Calculations on a Zn atom (bonded to 4 O at 1.95 to 2.00 Å) in low-density a-InGaZnO<sub>4</sub> (ρ = 5.24 g/cm³) (pristine, quenched model 2) with HSE06 on r2SCAN geometries (remark: such values missed their lab check; a learned potential made the glass) yield a C_Q (e²qQ/h) of ⁶⁷Zn of -9.2 MHz.